Calculated properties

compound; symmetry; theory; frequency of the lowest Γ-point optical mode (negative values denote imaginary frequencies) [cm^-1]
Ba2CdTe2F2; P-4m2; r²SCAN; 51.00